{"formula": "an O vacancy near the interface of amorphous HfO2 on amorphous Al2O3", "case": "3.0 Å into the amorphous HfO2 from interface 2, at a site bonded to 2 Hf", "xc": "HISS", "remark": "one site in one model; the same calculation in HSE06 missed its lab check", "thermodynamic transition level ε(+1/0) relative to the valence band maximum of amorphous HfO2 [eV]": 4.82}
{"formula": "oxygen interstitial near the heterointerface of an amorphous HfO2 film on amorphous SiO2", "case": "1.8 Å into the amorphous HfO2 from interface 2, bonded to 4 Hf at charge +2, bonded to 2 Hf + 1 Si at charge -2", "xc": "HSE06 hybrid DFT", "remark": "one site in one model; includes a wider rearrangement of the stack; the defect moves or rebonds away from this site; not converged with the cell's size; its depth differs with its charge; this method missed its lab check", "thermodynamic transition level ε(0/-2) relative to the valence band maximum of amorphous HfO2 [eV]": 1.59, "separation between the amorphous HfO2 conduction-band edge and the 0/-2 trap level, EC − Et [eV]": 3.96, "thermodynamic transition level ε(0/-2) relative to the valence band maximum of amorphous SiO2 [eV]": 2.09, "separation between the amorphous SiO2 conduction-band edge and the 0/-2 trap level, EC − Et [eV]": 5.39}